DFT-PBE predicts that a 2D slab of PdPtSe$_{2}$S$_{2}$ (remark: doubtful) has an electron affinity of 4.38 eV.

rVV10 gives a sheet of GeBiSbTe4 (R3m) (1 layer) (remark: doubtful) an electron affinity of 4.44 eV.

rev-vdW-DF2 gives a 2D slab of orthorhombic SnPbO$_{2}$ (Pmma) (2 layers thick) an electron affinity of 3.00 eV.

DFT-PBE gives an orthorhombic K$_{3}$Cl$_{2}$Br(001) slab (Immm) (13.8 Å thick film) an electron affinity of 1.45 eV.

PBE+D3(BJ) gives the (100) surface of rutile GeO2 (P42/mnm) (4.5 Å film) an electron affinity of 5.95 eV.

rev-vdW-DF2 gives a 2D slab of hexagonal GST124 (2 layers thick) an electron affinity of 4.38 eV.

DFT (LDA) gives a thortveitite-type indium germanate(110) slab (C2/m) (5.2 Å thick film) an electron affinity of 6.21 eV.

DFT-PBEsol predicts that a 2D slab of ordered GaSe$_{0.5}$S$_{0.5}$ (remark: doubtful) has an electron affinity of 3.78 eV.

DFT-PBE predicts that a sheet of WSSe (P-3m1) (1 layer) (remark: doubtful) has an electron affinity of 3.96 eV.

DFT-r2SCAN predicts that a monoclinic Ti$_{3}$SeS$_{2}$(010) slab (Cm) (6.5 Å thick film) has an electron affinity of 3.69 eV.

DFT-PBE predicts that the (001) surface of FeSiO3 (C2/c) (7.5 Å film) has an electron affinity of 4.74 eV.

r²SCAN+D3(BJ) gives a sheet of tolbachite (CuCl2) (C2/m) (2 layers) an electron affinity of 6.36 eV.

DFT-PBEsol predicts that a monoclinic Ge$_{6}$Si(001) slab (C2/m) (9.2-Å-thick slab passivated with hydrogen) has an electron affinity of 3.66 eV.

DFT-PBE gives a neutral O vacancy in a sheet of HfO2 (36-atom cell) (remark: doubtful) an electron affinity of 3.38 eV.

HSE06@PBE gives a trigonal LiBSe$_{2}$(11-20) slab (P3m1) (7.0 Å thick film) an electron affinity of 3.00 eV.

DFT-PBE predicts that a rhombohedral GaLuO$_{3}$(11-20) slab (R3c) (5.4 Å thick film) has an electron affinity of 3.76 eV.

DFT-PBE gives a baddeleyite-type TaNO(001) slab (10.3 Å thick film) an electron affinity of 5.06 eV.

r²SCAN+D3(BJ)-ATM predicts that a monoclinic ordered Hf$_{0.5}$Ti$_{0.5}$O$_{2}$(100) slab (C2/m) (6.1 Å thick film) has an electron affinity of 3.51 eV.

PBE0@PBE gives a 2D slab of triclinic diphosphorus trisulfide (P$_{2}$S$_{3}$) (P-1) (2 layers thick) an electron affinity of 2.83 eV.

DFT-r2SCAN gives the (0001) surface of alpha-Ga2O3 (R-3c) (4.5 Å film) an electron affinity of 3.44 eV. When Ga2O3 (C2/m) is measured, the electron affinity is 4 eV (approximate).

DFT-r2SCAN predicts that a 2H-germanium(0001) slab (13.2-Å-thick slab passivated with hydrogen) has an electron affinity of 3.94 eV.

DFT (LDA) gives a 2D slab of rhombohedral ordered WSe$_{1.75}$S$_{0.25}$ (R3m) (2 layers thick) (remark: doubtful) an electron affinity of 3.84 eV.

DFT-PBE gives a (010) slab of huanzalaite (magnesium tungstate) (5.8 Å thick film) an electron affinity of 3.21 eV.

HSE06@PBE gives an alpha-quartz silica(0001) slab (7.3 Å thick film) an electron affinity of 4.34 eV. In the lab, SiO2 (amorphous) shows an electron affinity of 0.9 eV (298 K).